With r2SCAN+U (on a learned potential's structures, which DFT didn't relax again where its forces were small, with any size correction from that potential's own relaxations), we obtain for rhombohedral Mg3MnO4 [R-3m, no. 166] (ion: Mg, by: vacancy, directions: 1) an activation energy for magnesium migration by the vacancy mechanism along the most favourable path of 1.917 eV.